{"compound": "K2TiAt6", "space_group": "Fm-3m", "method": "r2SCAN+rVV10 shifted to the HSE06 gap", "long-wavelength refractive index": 2.60, "electronic contribution to the dielectric constant": 6.75, "589 nm refractive index": 1.80, "photon energy at which the direct absorption coefficient reaches 1 μm⁻¹ [eV]": 1.45, "computed absorption onset relative to the band gap [eV]": 0.09, "photon energy at which the direct absorption coefficient reaches 10 μm⁻¹ [eV]": 1.79}
{"compound": "KHoBeF6", "space_group": "P21/m", "method": "r2SCAN shifted to the HSE06 gap", "long-wavelength refractive index": 1.44, "electronic contribution to the dielectric constant": 2.09, "589 nm refractive index": 1.45, "Δn (long-wavelength limit)": 0.013, "optical anisotropy Δn (589 nm)": 0.013, "Vd": 120}
{"compound": "FrLa(SeO4)2", "space_group": "P-3", "method": "r2SCAN shifted to the HSE06 gap", "long-wavelength refractive index": 1.62, "electronic contribution to the dielectric constant": 2.61, "589 nm refractive index": 1.63, "Δn (long-wavelength limit)": 0.027, "optical anisotropy Δn (589 nm)": 0.028, "Vd": 53}
{"compound": "KAg3Te2", "space_group": "C2/m", "method": "r2SCAN+rVV10 shifted to the HSE06 gap", "long-wavelength refractive index": 2.93, "electronic contribution to the dielectric constant": 8.59, "589 nm refractive index": 3.23, "Δn (long-wavelength limit)": 0.273, "optical anisotropy Δn (589 nm)": 0.544, "photon energy at which the direct absorption coefficient reaches 1 μm⁻¹ [eV]": 1.21}
{"compound": "C8H7N3O3", "space_group": "Cc", "method": "r2SCAN+rVV10 shifted to the HSE06 gap", "long-wavelength refractive index": 1.96, "electronic contribution to the dielectric constant": 3.84, "589 nm refractive index": 2.14, "Δn (long-wavelength limit)": 0.315, "optical anisotropy Δn (589 nm)": 0.423, "Vd": 5.2}
{"compound": "MoSAt", "space_group": "F-43m", "method": "r2SCAN+rVV10 shifted to the HSE06 gap", "long-wavelength refractive index": 3.17, "electronic contribution to the dielectric constant": 10.1, "589 nm refractive index": 3.80, "photon energy at which the direct absorption coefficient reaches 1 μm⁻¹ [eV]": 1.89, "computed absorption onset relative to the band gap [eV]": 0.66, "photon energy at which the direct absorption coefficient reaches 10 μm⁻¹ [eV]": 2.45}
{"compound": "RaVF6", "space_group": "C2/m", "method": "r2SCAN+U shifted to the HSE06 gap", "long-wavelength refractive index": 1.60, "electronic contribution to the dielectric constant": 2.58, "589 nm refractive index": 1.62, "Δn (long-wavelength limit)": 0.032, "optical anisotropy Δn (589 nm)": 0.034, "Vd": 48}
{"compound": "K2NaNpBr8", "space_group": "P2/m", "method": "r2SCAN+rVV10 shifted to the HSE06 gap", "long-wavelength refractive index": 1.78, "electronic contribution to the dielectric constant": 3.19, "589 nm refractive index": 1.92, "Δn (long-wavelength limit)": 0.099, "optical anisotropy Δn (589 nm)": 0.188, "photon energy at which the direct absorption coefficient reaches 1 μm⁻¹ [eV]": 2.10}
{"compound": "Ba2CuF6", "space_group": "I4/mmm", "method": "r2SCAN shifted to the HSE06 gap", "long-wavelength refractive index": 1.57, "electronic contribution to the dielectric constant": 2.47, "589 nm refractive index": 1.59, "Δn (long-wavelength limit)": 0.040, "optical anisotropy Δn (589 nm)": 0.056, "Vd": 45}
{"compound": "V3MoO6", "space_group": "R3", "method": "r2SCAN+U shifted to the HSE06 gap", "long-wavelength refractive index": 2.44, "electronic contribution to the dielectric constant": 5.93, "589 nm refractive index": 2.72, "Δn (long-wavelength limit)": 0.026, "optical anisotropy Δn (589 nm)": 0.021, "photon energy at which the direct absorption coefficient reaches 1 μm⁻¹ [eV]": 2.14}
{"compound": "C16H11Cl2NOS", "space_group": "P-1", "method": "r2SCAN+rVV10 shifted to the HSE06 gap", "long-wavelength refractive index": 1.85, "electronic contribution to the dielectric constant": 3.43, "589 nm refractive index": 1.91, "Δn (long-wavelength limit)": 0.255, "optical anisotropy Δn (589 nm)": 0.286, "Vd": 20}
{"compound": "C14H13BrF4N2O", "space_group": "P-1", "method": "r2SCAN+rVV10 shifted to the HSE06 gap", "long-wavelength refractive index": 1.72, "electronic contribution to the dielectric constant": 2.95, "589 nm refractive index": 1.76, "Δn (long-wavelength limit)": 0.181, "optical anisotropy Δn (589 nm)": 0.198, "Vd": 24}
{"compound": "C13H12N4O3S", "space_group": "P21/m", "method": "r2SCAN+rVV10 shifted to the HSE06 gap", "long-wavelength refractive index": 1.92, "electronic contribution to the dielectric constant": 3.70, "589 nm refractive index": 2.15, "Δn (long-wavelength limit)": 0.747, "optical anisotropy Δn (589 nm)": 1.212, "photon energy at which the direct absorption coefficient reaches 1 μm⁻¹ [eV]": 2.62}
{"compound": "K2PuSbS4", "space_group": "P2/m", "method": "r2SCAN+rVV10 shifted to the HSE06 gap", "long-wavelength refractive index": 2.46, "electronic contribution to the dielectric constant": 6.05, "589 nm refractive index": 2.66, "Δn (long-wavelength limit)": 0.293, "optical anisotropy Δn (589 nm)": 0.435, "photon energy at which the direct absorption coefficient reaches 1 μm⁻¹ [eV]": 2.36}
{"compound": "CsTlGeS3", "space_group": "P-1", "method": "r2SCAN+rVV10 shifted to the HSE06 gap", "long-wavelength refractive index": 2.26, "electronic contribution to the dielectric constant": 5.09, "589 nm refractive index": 2.40, "Δn (long-wavelength limit)": 0.185, "optical anisotropy Δn (589 nm)": 0.224, "Vd": 11}
{"compound": "KPaVO4", "space_group": "Imma", "method": "r2SCAN+U shifted to the HSE06 gap", "long-wavelength refractive index": 1.96, "electronic contribution to the dielectric constant": 3.86, "589 nm refractive index": 2.05, "Δn (long-wavelength limit)": 0.142, "optical anisotropy Δn (589 nm)": 0.171, "photon energy at which the direct absorption coefficient reaches 1 μm⁻¹ [eV]": 2.73}
{"compound": "RbCrSe2", "space_group": "R3m", "method": "r2SCAN shifted to the HSE06 gap", "long-wavelength refractive index": 2.64, "electronic contribution to the dielectric constant": 6.97, "589 nm refractive index": 3.26, "Δn (long-wavelength limit)": 0.271, "optical anisotropy Δn (589 nm)": 0.632, "photon energy at which the direct absorption coefficient reaches 1 μm⁻¹ [eV]": 2.14}
{"compound": "Fr2Pb2O3", "space_group": "I213", "method": "r2SCAN+rVV10 shifted to the HSE06 gap", "long-wavelength refractive index": 2.13, "electronic contribution to the dielectric constant": 4.56, "589 nm refractive index": 2.29, "photon energy at which the direct absorption coefficient reaches 1 μm⁻¹ [eV]": 2.51, "computed absorption onset relative to the band gap [eV]": 0.02, "photon energy at which the direct absorption coefficient reaches 10 μm⁻¹ [eV]": 3.33}
{"compound": "NaTc12Br25", "space_group": "P-1", "method": "r2SCAN+rVV10 shifted to the HSE06 gap", "long-wavelength refractive index": 2.69, "electronic contribution to the dielectric constant": 7.24, "589 nm refractive index": 3.02, "Δn (long-wavelength limit)": 0.083, "optical anisotropy Δn (589 nm)": 0.306, "photon energy at which the direct absorption coefficient reaches 1 μm⁻¹ [eV]": 1.89}
{"compound": "Na3Tl3CoBr8", "space_group": "R-3m", "method": "r2SCAN+U+rVV10 shifted to the HSE06 gap", "long-wavelength refractive index": 1.91, "electronic contribution to the dielectric constant": 3.66, "589 nm refractive index": 1.97, "Δn (long-wavelength limit)": 0.097, "optical anisotropy Δn (589 nm)": 0.113, "Vd": 22}
{"compound": "RbK2Na3Br6", "space_group": "C2/m", "method": "r2SCAN+rVV10 shifted to the HSE06 gap", "long-wavelength refractive index": 1.65, "electronic contribution to the dielectric constant": 2.73, "589 nm refractive index": 1.68, "Δn (long-wavelength limit)": 0.005, "optical anisotropy Δn (589 nm)": 0.005, "Vd": 37}
{"compound": "Ba3MgGe2O8", "space_group": "P-3", "method": "r2SCAN shifted to the HSE06 gap", "long-wavelength refractive index": 1.82, "electronic contribution to the dielectric constant": 3.32, "589 nm refractive index": 1.85, "Δn (long-wavelength limit)": 0.032, "optical anisotropy Δn (589 nm)": 0.034, "Vd": 49}
{"compound": "GdAcO3", "space_group": "Pnma", "method": "r2SCAN shifted to the HSE06 gap", "long-wavelength refractive index": 2.01, "electronic contribution to the dielectric constant": 4.04, "589 nm refractive index": 2.05, "Δn (long-wavelength limit)": 0.036, "optical anisotropy Δn (589 nm)": 0.039, "Vd": 41}
{"compound": "ScSbSe3", "space_group": "R3m", "method": "r2SCAN+rVV10 shifted to the HSE06 gap", "long-wavelength refractive index": 3.63, "electronic contribution to the dielectric constant": 13.1, "589 nm refractive index": 4.52, "Δn (long-wavelength limit)": 0.233, "optical anisotropy Δn (589 nm)": 0.315, "photon energy at which the direct absorption coefficient reaches 1 μm⁻¹ [eV]": 1.26}